compound  system  theory  remark  result
Si(100)-(2×1), with one Cl on each dimer atom  reaction Ru(PhEt)(Et-chd) → Ru(PhEt)* + Et-chd (Ru(PhEt)(Et-chd) = (1-ethyl-1,4-cyclohexadiene)(ethylbenzene)ruthenium), 1.18 nm² cell, gas at 10 Pa  transition-state theory on HSE06-D3(BJ)//r²SCAN+rVV10  r2SCAN+rVV10 missed its lab check on sticking probabilities; a lower path may exist; a spin crossing wasn't calculated; an electron probably moves on adsorption; crowded by its periodic images; its electronic state is in doubt  base-10 logarithm of the per-site net rate in s⁻¹ at 150 °C, assuming no competing reactions -12.7; base-10 logarithm of the per-site net rate in s⁻¹ at 250 °C, assuming no competing reactions -10.4; base-10 logarithm of the per-site net rate in s⁻¹ at 350 °C, assuming no competing reactions -8.7; base-10 logarithm of the per-site net rate in s⁻¹ at 450 °C, assuming no competing reactions -7.5
non-crystalline HfO$_{2}$ with an areal fluorine density of 6.7 atoms nm⁻²  reaction Ru(tmm)(CO)3 → Ru(tmm)(CO)2* + CO (Ru(tmm)(CO)3 = tricarbonyl(trimethylenemethane)ruthenium) at a full inhibitor layer of butanethiol (bound by BuSH + F* → C4H9S* + HF; 4.2 per nm²), lateral cell area 1.19 nm², under 10 Pa of gas  transition-state theory on ωB97M-V//r²SCAN+rVV10  not checked against measurements; a higher saddle may lie on the way; a surface atom is drawn up, over an unknown barrier; an unconfirmed saddle; one patch of a glass that a learned potential made; the slab has a lower form; with estimated vibrations  base-10 logarithm of the per-site net rate in s⁻¹ at 150 °C, assuming no competing reactions -29.3; base-10 logarithm of the per-site net rate in s⁻¹ at 250 °C, assuming no competing reactions -23.9; base-10 logarithm of the per-site net rate in s⁻¹ at 350 °C, assuming no competing reactions -20.2
clean (111) facet of Cu  reaction Ta(NtBu)(NMe2)3 → Ta(NtBu)(NMe2)2* + NMe2* (Ta(NtBu)(NMe2)3 = (tert-butylimido)tris(dimethylamido)tantalum) at a full inhibitor layer of aniline (bound by aniline → C6H6N* + ½ H2; 5.4 per nm²), less one molecule per cell,, lateral cell area 1.48 nm², under 10 Pa of gas  transition-state theory on rev-vdW-DF2//r²SCAN+rVV10  not checked against measurements; a surface atom is drawn up, over an unknown barrier; from a constrained structure, not a true saddle; the final products' energy is unknown; the inhibitors move aside, over an unknown barrier; with estimated vibrations  base-10 logarithm of the per-site net rate in s⁻¹ at 150 °C, assuming no competing reactions -34.4; base-10 logarithm of the per-site net rate in s⁻¹ at 250 °C, assuming no competing reactions -28.9; base-10 logarithm of the per-site net rate in s⁻¹ at 350 °C, assuming no competing reactions -25.1
clean (110) facet of W  reaction HfCp2Cl2 → C10H9Cl2Hf* + H* (by C-H scission; HfCp2Cl2 = dichlorobis(cyclopentadienyl)hafnium) at a full inhibitor layer of butanethiol (bound by BuSH → C4H9S* + ½ H2; 6.1 per nm²), less one molecule per cell,, lateral cell area 1.48 nm², under 10 Pa of gas  transition-state theory on r²SCAN+rVV10  not checked against measurements; assumes that the H is carried off; the inhibitors move aside, over an unknown barrier; the reference layer relaxed to a lower form; with estimated vibrations  base-10 logarithm of the per-site net rate in s⁻¹ at 150 °C, assuming no competing reactions -23.4; base-10 logarithm of the per-site net rate in s⁻¹ at 250 °C, assuming no competing reactions -19.3; base-10 logarithm of the per-site net rate in s⁻¹ at 350 °C, assuming no competing reactions -16.5